Calculated properties

RPBE ΔSCF on r2SCAN+rVV10 geometries predicts that a surface Ru atom (bonded to 2 H and 9 Ru; level with the adsorbate-free surface's top heavy atom; one of 3 alike) beside reacted (3-aminopropyl)triethoxysilane (turned into C9H24NO3Si (with H from the slab, with no bond to the surface)) on Ru(0001), with a full layer of H in fcc hollows (coverage 0.63 per nm²) (remark: its lab check passed, but had no case like this; other products may be lower) has an E_B(Ru 3d5/2) (E_F = 0, calibrated to one experimental line) of 279.72 eV and a ruthenium 3d5/2 core-electron binding energy shift (ΔCEBE) from the same level in the substrate of -0.27 eV.

GGA-PBEsol predicts that a SrTiO3-based perovskite alloy with 1 La on the Sr sublattice and 1 Ga on the Ti sublattice per 8 formula units (single SQS cell clamped at its stress-free shape and volume, P1 space group, pseudocubic setting with a ≤ b ≤ c, one domain, T = 0 K) (remark: the same calculation in r2SCAN+rVV10 missed its lab check; a very soft mode makes the permittivity uncertain along one axis; functionals disagree on how polar it is; the cell is polar, so this may be a frozen ferroelectric's response; omits the quantum motion that keeps real SrTiO3 non-polar) has a lowest principal static dielectric constant of 198, an intermediate principal static dielectric constant of 405 and a static relative permittivity ε_r (maximum principal value) of 560.

r2SCAN+rVV10 gives a short-circuited TiB2(0001)/GaN(0001)/TiB2(0001) capacitor with a wurtzite film and B-terminated electrodes (8 cation planes thick, AlB2-type TiB2 strained to fit the film, abrupt single-domain model, at the interface that the polarization points toward) (remark: not checked against measurements; the electrode is strained by up to 5.2%) a Ga(film)–B(electrode) contacts per unit interface area of 11.4 per nm², a minimum Ga(film)–B(electrode) interatomic distance d_min of 2.19 Å and an average Ga(film)–B(electrode) contact distance of 2.19 Å.

LAK on r2SCAN geometries gives an O atom (bonded to 2 In, 1 Ga and 1 Zn; 3.49 Å from the defect) at an O vacancy holding two H (charge +2; as one H on metal and a hydroxyl; the missing O was bonded to 3 In; nearest metals In at 1.8 Å, In at 2.5 Å, In at 2.7 Å, Zn at 3.3 Å and In at 3.5 Å) in amorphous In-Ga-Zn oxide (In:Ga:Zn = 3:1:1) (remark: such values missed their lab check; a learned potential made the glass; the sign means little, as η is near 1) a ¹⁷O quadrupole coupling constant (C_Q) of 2.32 MHz.

ωB97X-D3(BJ) predicts that gaseous Mo(C6H6)(CO)3⁺ (doublet, cation of: (benzene)tricarbonylmolybdenum) has a maximum Hirshfeld spin on an individual carbonyl ligand of 0.10.

PBEsol on HSE06 geometries gives Cr_Ga in monoclinic indium gallium zinc oxide (InGaZnO4) (space group P2/m) (Ga and Zn ordered in rows, charge +2, spin 1/2, about Cs symmetry, nucleus: In with 6 O at 2.14 to 2.40 Å, 3.61 Å from the atom with the most spin) (remark: the isotropic part lacks core polarization) an A_iso(¹¹⁵In) of 8.87 MHz and a ¹¹⁵In anisotropic HF coupling A_aniso (A∥ = A_iso + 2A_aniso) of 0.25 MHz.

r2SCAN-D4//ωB97X-D3(BJ) gives the gas-phase dissociative electron attachment e⁻ + SiEt2Cl → SiEtCl⁻ + C2H5 (remark: not checked against measurements) a thermodynamic threshold energy at 0 K of 1.22 eV.

scalar-relativistic ωB97M-V predicts that the F–Ti pair (neutral atoms, isolated) (lowest-energy electronic solution found, vs. two non-interacting atoms) (remark: not checked against measurements) has an interatomic potential energy U(r) at r = 0.9 Å of 46.76 eV, an interatomic potential energy U(r) at r = 1 Å of 27.44 eV, an interatomic potential energy U(r) at r = 1.1 Å of 14.80 eV, an interatomic potential energy U(r) at r = 1.2 Å of 6.402 eV, an interatomic potential energy U(r) at r = 1.3 Å of 0.990 eV and an interatomic potential energy U(r) at r = 1.4 Å of -2.315 eV.